{"formula": "(111) face of silicon whose topmost atoms each carry a single chlorine atom", "case": "surface Si atom (bonded to 3 Si, and to F of the adsorbate; 1.3 Å below the adsorbate-free surface's top heavy atom) beside reacted F2 (split into 2 × F (on Si)), θ = 0.87 nm⁻²", "xc": "r2SCAN+rVV10", "remark": "other products may be lower", "shortest Si-Si bond distance [Å]": 2.36, "longest Si–Si bond length [Å]": 2.37, "Si–F(ads) bond length [Å]": 1.60}
{"formula": "bare (001) surface of C54-TiSi2", "case": "surface Si atom (bonded to 2 Si and 3 Ti, and to S of the adsorbate; 0.1 Å below the adsorbate-free surface's top heavy atom) beside adsorbed atomic S, θ = 0.64 nm⁻²", "xc": "r2SCAN+rVV10", "remark": "the thin slab distorts; the surface is metastable, as it has a lower form", "shortest Si-Si bond distance [Å]": 2.47, "longest Si–Si bond length [Å]": 2.51, "distance from Si to its nearest bonded Ti neighbour [Å]": 2.52, "longest Si–Ti bond length [Å]": 2.73, "Si–S(ads) bond length [Å]": 2.24}